Within r2SCAN+rVV10, a vacuum-separated HfO2 (101) slab containing 8 cation planes and constructed from the non-centrosymmetric orthorhombic structure (space group Pca2_1) (polar axis along c, 1×2 cell, OH⁻ added to the positive face and H⁺ to the negative face, 3 of each per 73 Å² cell) (remark: not checked against measurements) is found to have a bulk energy of the parent phase with respect to monoclinic P21/c bulk of 44.8 meV per cation.
Within PBEsol on r2SCAN+rVV10 geometries, a freestanding (110)-oriented cubic Fm-3m ZrO2 thin film with a thickness of 5 cation layers (clean surface, symmetry-constrained) (remark: not checked against measurements) is found to have a bulk energy of the parent phase with respect to monoclinic P21/c bulk of 143.3 meV per cation.
a vacuum-separated Hf0.5Zr0.5O2 (001) slab containing 8 cation planes and constructed from the non-centrosymmetric orthorhombic structure (space group Pca2_1) (in-plane cell relaxed, areas from the as-cut cell, no adsorbates, polar axis along [001], Hf and Zr on alternating planes, faces identified by the as-cut polarization) was studied in r2SCAN+rVV10 (remark: not checked against measurements), where its bulk energy of the parent phase with respect to monoclinic P21/c bulk equals 39.3 meV per cation.